{"formula": "fcc La", "sg": "No. 225", "case": "no spin", "xc": "r2SCAN meta-GGA", "theoretical density [g/cm3]": 6.25, "cohesive energy [eV/atom]": 3.92, "total density of states (TDOS) at EF [per eV per atom]": 1.967, "measured": "La (P63/mmc): cohesive energy = 103.1 kcal/mol (heat of vaporization at 0 K); La (fcc, Fm-3m): density = 6.15 g/cm³ (293 K)"}
{"formula": "Ag2InGaTe2Se2", "sg": "C2", "xc": "r2SCAN meta-GGA", "theoretical density [g/cm3]": 5.76, "energy relative to competing phases [meV/atom]": 24, "cohesive energy [eV/atom]": 3.01}
{"formula": "HfZrC", "sg": "No. 74", "xc": "r2SCAN meta-GGA", "theoretical density [g/cm3]": 9.20, "energy relative to competing phases [meV/atom]": 11, "cohesive energy [eV/atom]": 7.31, "total density of states (TDOS) at EF [per eV per atom]": 0.31}
{"formula": "Sr6Y2Ga4O15", "sg": "No. 13", "xc": "r2SCAN meta-GGA", "theoretical density [g/cm3]": 5.05, "energy relative to competing phases [meV/atom]": -7, "cohesive energy [eV/atom]": 5.60}
{"formula": "Ba2La4CuPtO10", "sg": "No. 65", "xc": "r2SCAN+U+rVV10", "theoretical density [g/cm3]": 7.52, "energy relative to competing phases [meV/atom]": 0}
{"formula": "Dy2Ni2Al", "sg": "No. 71", "xc": "r2SCAN meta-GGA", "theoretical density [g/cm3]": 8.48, "energy relative to competing phases [meV/atom]": -9, "total density of states (TDOS) at EF [per eV per atom]": 0.56}
{"formula": "Mg3MnTe4", "sg": "Pmn21", "xc": "r2SCAN meta-GGA", "theoretical density [g/cm3]": 3.97, "energy relative to competing phases [meV/atom]": 11, "cohesive energy [eV/atom]": 3.12}
{"formula": "MgGa2SiN4", "sg": "No. 31", "xc": "r2SCAN meta-GGA", "theoretical density [g/cm3]": 4.69, "energy relative to competing phases [meV/atom]": 6, "cohesive energy [eV/atom]": 4.91}
{"formula": "TaNi9Sb2", "sg": "No. 123", "xc": "r2SCAN meta-GGA", "theoretical density [g/cm3]": 10.61, "energy relative to competing phases [meV/atom]": 30, "cohesive energy [eV/atom]": 4.75, "total density of states (TDOS) at EF [per eV per atom]": 0.46}
{"formula": "TiWB2", "sg": "No. 38", "xc": "r2SCAN meta-GGA", "theoretical density [g/cm3]": 10.27, "energy relative to competing phases [meV/atom]": 11, "cohesive energy [eV/atom]": 7.08, "total density of states (TDOS) at EF [per eV per atom]": 0.18}
{"formula": "LiPd2Bi", "sg": "No. 225", "xc": "r2SCAN+rVV10", "theoretical density [g/cm3]": 10.55, "energy relative to competing phases [meV/atom]": -4, "cohesive energy [eV/atom]": 3.68, "total density of states (TDOS) at EF [per eV per atom]": 0.41}
{"formula": "Sr4V3O10", "sg": "I4/mmm", "xc": "r2SCAN meta-GGA", "theoretical density [g/cm3]": 5.37, "energy relative to competing phases [meV/atom]": 0, "cohesive energy [eV/atom]": 5.96}
{"formula": "BaLaF5", "sg": "No. 15", "xc": "r2SCAN meta-GGA", "theoretical density [g/cm3]": 5.33, "energy relative to competing phases [meV/atom]": 30, "cohesive energy [eV/atom]": 5.83}
{"formula": "CdSO4", "sg": "F-43m", "xc": "r2SCAN meta-GGA", "theoretical density [g/cm3]": 2.42, "energy relative to competing phases [meV/atom]": 168, "cohesive energy [eV/atom]": 3.93, "measured": "CdSO4 (Pmn21): density = 4.691 g/cm³ (given as specific gravity)"}
{"formula": "Cd3Ga2S6", "sg": "No. 146", "xc": "r2SCAN+rVV10", "theoretical density [g/cm3]": 4.21, "energy relative to competing phases [meV/atom]": 55, "cohesive energy [eV/atom]": 3.36}
{"formula": "KSr4(BO3)3", "sg": "No. 40", "xc": "r2SCAN meta-GGA", "theoretical density [g/cm3]": 4.13, "energy relative to competing phases [meV/atom]": -31, "cohesive energy [eV/atom]": 6.06, "measured": "density = 4.143 g/cm³ (powder, X-ray density, X-ray diffraction)"}